Computed values

PdPtSi2 (P21/m), (010) plane strained biaxially by +2.4% by PBEsol => electronic density of states near the Fermi level (within about 0.2 eV) 0.264 states/eV per atom, ΔE vs. the undeformed cell 9.921 meV per atom, mean in-plane stress σ∥ (positive = tensile) 4.319 GPa
C14H12Ag2F6N4O4 (P-1) by HSE06+D3(BJ) => theoretical electronic band gap 4.30 eV